Calculated properties

Within r2SCAN+rVV10, Ir_2 on ML 1T-SnS₂ (putative global minimum, including any reaction with the surface) (remark: this method missed its lab check; it reacts with the surface, and a lower structure may well be missing) is found to have an energy gain per atom on clustering of isolated adatoms (positive if clustering is favourable) of 0.85 eV, a formation energy per atom relative to the bulk metal of 1.05 eV and a per-atom atomization energy of the supported cluster, to free atoms and the bare surface of 6.53 eV.
Within rev-vdW-DF2, a 6-atom Cu cluster on β-Si3N4(0001) with 6.0 Si-H and 6.0 NH per nm² (lowest-energy isomer identified, without surface reaction) (remark: the same calculation in r2SCAN+rVV10 missed its lab check; rests on an intact structure that is metastable against reacting with the surface) is found to have an energy gain per atom on clustering of isolated adatoms (positive if clustering is favourable) of 1.55 eV, an energy to remove one atom from the cluster as an isolated adatom of 2.38 eV, a formation energy per atom relative to the bulk metal of 1.46 eV, a per-atom atomization energy of the supported cluster, to free atoms and the bare surface of 2.14 eV, a binding energy relative to separate adsorbed clusters of 4 and 2 atoms (positive if bound) of 1.78 eV and a binding energy relative to separate adsorbed clusters of 3 and 3 atoms (positive if bound) of 2.60 eV.
Within PBEsol, Sn_3 on low-temperature (α) cristobalite SiO₂(101), 4.9 F·nm⁻² (lowest-energy isomer identified, without surface reaction) (remark: the same calculation in r2SCAN+rVV10 missed its lab check) is found to have an energy gain per atom on clustering of isolated adatoms (positive if clustering is favourable) of 1.92 eV and an energy to remove one atom from the cluster as an isolated adatom of 3.14 eV.
the Cu_5 cluster on Ru(0001) with a 1/4 ML (2×2) O overlayer in hcp hollow sites (lowest-energy isomer identified, without surface reaction) was studied in r2SCAN+rVV10 (remark: this method missed its lab check; rests on an intact structure that is metastable against reacting with the surface; the slab's magnetism may be an artefact), where its energy gain per atom on clustering of isolated adatoms (positive if clustering is favourable) equals 0.41 eV, its energy to remove one atom from the cluster as an isolated adatom equals 0.44 eV, its formation energy per atom relative to the bulk metal equals 0.57 eV, its per-atom atomization energy of the supported cluster, to free atoms and the bare surface equals 3.57 eV and its binding energy relative to separate adsorbed clusters of 3 and 2 atoms (positive if bound) equals 0.53 eV.